Formula & System & Functional & Remark & Stacking energy relative to AbbA BccB [meV per unit cell] & Interlayer distance between facing atomic planes [Å] \\
\hline
bilayer of GaSe-type In2SSe (Se-In-In-S from the bottom) on InSe in AbbA AbbA stacking & stacking listed bottom to top, anions in uppercase, layers strained to a common in-plane lattice constant & optB86b-vdW & not checked against measurements; sensitive to the choice of valence shells & 88.29 & 3.753 \\